DFT results

β-H elimination from adsorbed CpRu(CO)2(C2H5) to CpRu(CO)2(C2H4)* + H* on Ru(10-15) precovered with 4.1 C2H5/nm², 1.69 nm² cell by optB88-vdW//rev-vdW-DF2 (remark: the same calculation in rev-vdW-DF2 missed its lab check on clean surfaces' barriers; any barrier to entering the layer is left out) -> transition-state energy relative to the gas-phase reactant -0.86 eV
bond scission H2O(a) → OH(a) + H(a) on Mo(321) with an ethylbenzene adlayer of 1.2 molecules/nm², 1.67 nm² cell, PhEt: ethylbenzene by RPBE//rev-vdW-DF2 (remark: any barrier to entering the layer is left out) -> transition-state energy relative to the gas-phase reactant 0.30 eV